Calculated properties

ordered Zr0.5Ti0.5Te2 in P2/m, monoclinic | r²SCAN+rVV10 (remark: doubtful) | average DOS within approximately ±0.2 eV of the Fermi level: 0.303 states/eV per atom
Cd3Sn2Se4Te in R3m, rhombohedral | r2SCAN | average DOS within approximately ±0.2 eV of the Fermi level: 0.083 states/eV per atom
BaNi3Ag2 intermetallic in P6/mmm, hexagonal, on the lattice of BaPt3Ag2 | WC | average DOS within approximately ±0.2 eV of the Fermi level: 1.145 states/eV per atom | spin polarization around the Fermi energy: -49.24 % | maximum local spin moment: 0.234 μ_B
Mo2CP in P63/mmc | r2SCAN | average DOS within approximately ±0.2 eV of the Fermi level: 0.708 states/eV per atom
HfSnS3Te in P3m1, trigonal | HSE06+D3(BJ) | average DOS within approximately ±0.2 eV of the Fermi level: 0.164 states/eV per atom
MgScTiCSn in Pmmm, +1.5% uniaxial strain along [010] | HSE06 | average DOS within approximately ±0.2 eV of the Fermi level: 0.392 states/eV per atom | E_strain: 2.088 meV per atom | uniaxial tensile stress (negative in compression): 2.651 GPa
Sc3Se2S in Immm, orthorhombic, -1% uniaxial strain along [001] | MS0 | average DOS within approximately ±0.2 eV of the Fermi level: 0.498 states/eV per atom | E_strain: 0.767 meV per atom | uniaxial tensile stress (negative in compression): -0.896 GPa
MoPt3 in Pmmn, +1.6% biaxial strain in the (100) plane | r²SCAN+SOC | average DOS within approximately ±0.2 eV of the Fermi level: 0.730 states/eV per atom | E_strain: 11.77 meV per atom | average in-plane stress (σxx + σyy)/2 (tensile > 0): 7.316 GPa
Nb2Ni in P63/mmc | SCAN+rVV10 | average DOS within approximately ±0.2 eV of the Fermi level: 1.215 states/eV per atom
TaNi intermetallic in P4/nmm, tetragonal, +0.75% biaxial strain in the (001) plane | r²SCAN+SOC | average DOS within approximately ±0.2 eV of the Fermi level: 0.520 states/eV per atom | average band velocity magnitude at EF: 4.511 10⁵ m/s | E_strain: 1.596 meV per atom | average in-plane stress (σxx + σyy)/2 (tensile > 0): 2.350 GPa
TiNbAl6 intermetallic in Cmmm, orthorhombic | r2SCAN | average DOS within approximately ±0.2 eV of the Fermi level: 0.297 states/eV per atom
Au7Sn intermetallic in Fm-3m, cubic | HSE12 | average DOS within approximately ±0.2 eV of the Fermi level: 0.252 states/eV per atom